DFT results

harmonic transition-state theory on RPBE//rev-vdW-DF2 predicts that the reaction of adsorbed cyclo[CCCH2CH2CCHCH2CH2] with adsorbed O to adsorbed cyclo[CCCH2CH2CCCH2CH2] and OH on Ir(211) (remark: a much lower path may exist) has a lg(kf/s⁻¹) at 200 °C, site-normalised, unit coverages of -10.7, a lg(kf/s⁻¹) at 300 °C, site-normalised, unit coverages of -6.6, a lg(kf/s⁻¹) at 400 °C, site-normalised, unit coverages of -3.6 and a log10 of the reverse rate constant in s⁻¹ at 300 °C, per site at unit coverages of 0.9. harmonic transition-state theory on RPBE//rev-vdW-DF2 predicts that SiHCl3(a) → SiCl3(a) + H(a) on the Rh(111) facet (remark: it probably has a faster way to split; no saddle, as the path falls straight to the products; the reactant is unbound in this method, so this means little) has a lg(k_fwd/s⁻¹) at 200 °C of 13.0, a lg(k_fwd/s⁻¹) at 300 °C of 13.1 and a lg(k_fwd/s⁻¹) at 400 °C of 13.0.